crystal  symmetry  system  functional  remark  result
Ca2NI  P63/mmc  La substituting for Ca, 1 in 16  LDA  doubtful  total spin moment per cell 0.307 μ_B; largest local magnetic moment (spin contribution) 0.036 μ_B
monoclinic WO3  #14  Y_W (site 2 of 2), 1 in 8  r²SCAN+rVV10  -  total spin moment per cell 3 μ_B; largest local magnetic moment (spin contribution) 0.700 μ_B
chalcopyrite MgSiP2  -  Ta_Mg, 1 in 10  vdW-DF-cx  -  total spin moment per cell 1.073 μ_B; largest local magnetic moment (spin contribution) 0.601 μ_B
Na2AuCoO4  #38  F_O (5-fold site), 1 in 16  r²SCAN  not the ground state  total spin moment per cell 9 μ_B; largest local magnetic moment (spin contribution) 2.476 μ_B
MgZn3Se4  #215  neutral v_Mg, 32-atom cell  LDA  doubtful: the moment doesn't fit the electron count, so bands are partly filled on this k-mesh  total spin moment per cell 0.809 μ_B; largest local magnetic moment (spin contribution) 0.128 μ_B
NaZnSO4F  #15  Cl_O (site 2 of 2), 1 in 16  GGA-PBEsol  -  total spin moment per cell 1 μ_B; largest local magnetic moment (spin contribution) 0.213 μ_B
Cs2NaLi3As2  #6  Hg_Na, 1 in 4  mBEEF  -  total spin moment per cell 1.002 μ_B; largest local magnetic moment (spin contribution) 0.122 μ_B
PrPd3S4  #223  Y_Pr, 1 in 4  PBEsol+SOC  -  total spin moment per cell 5.923 μ_B; largest local magnetic moment (spin contribution) 1.841 μ_B; maximum absolute m_orb over all atomic sites 1.249 μ_B
CaTi2O4-type MgAl2O4  -  As_Mg, 1 in 6  r²SCAN+D3(BJ)  -  total spin moment per cell 1 μ_B; largest local magnetic moment (spin contribution) 0.278 μ_B
γ-CuMoO4  -  In_Cu (site 2 of 3), 1 in 6  r²SCAN+rVV10  -  total spin moment per cell 4 μ_B; largest local magnetic moment (spin contribution) 0.620 μ_B
ZnTe  #181  Sn_Te, 1 in 12  GGA-PBEsol  doubtful  total spin moment per cell 0.207 μ_B; largest local magnetic moment (spin contribution) 0.035 μ_B
In5GaTeSe5  #156  neutral v_In (site 1 of 5), 36-atom cell  rVV10  doubtful  total spin moment per cell 0.490 μ_B; largest local magnetic moment (spin contribution) 0.099 μ_B